Simulation summary

Q: What does DFT (PBE) give for AgCuAs₂S₂ (space group Pmn2₁)?
A: The d_max from S to its first coordination shell is 2.542 angstrom.

Q: What does SevenNet-0+D3(BJ) (machine-learned potential) give for Ba₂ZrTiO₆ (space group Pmm2) (biaxial ε_∥ = -1%, (001) plane)?
A: The atomic volume is 14 A^3/atom.

Task: estimate the DFT (r2SCAN) result for NiAgSn2Al2 (space group P-6m2) (on the lattice of SbAgSn2Al2) (remark: doubtful).
Answer: D(E) averaged from about 0.2 eV below to about 0.2 eV above E_F 0.529 states/eV per atom

Task: estimate the DFT (r2SCAN) result for L11 PtCu (space group R3̄m) (under 12 GPa).
Answer: crystallographic density D_x 16.52 g/cm³, average nearest-neighbor distance 2.605 angstrom and shortest interatomic distance involving Pt 2.605 angstrom
Experiment gives PtCu (hongshiite, R-3m) at ambient pressure a density of 15.75 g/cm³.

Task: estimate the DFT-LDA result for BiInO₂Te (space group I4mm).
Answer: D(E) averaged from about 0.2 eV below to about 0.2 eV above E_F 0.205 states/eV per atom

Q: What does HSE06@PBE give for YGa₂AlP₄ (space group Pm)?
A: The theoretical smallest direct gap is 1.857 eV.

Task: estimate the MACE-MPA-0+D3(BJ) (machine-learned potential) result for BaSrHf₂O₆ (space group R3m) (remark: doubtful).
Answer: atomic volume 14 A^3/atom

Q: What does DFT (PBEsol) give for SiPb (space group P6₃mc)?
A: The atomic volume is 31 A^3/atom.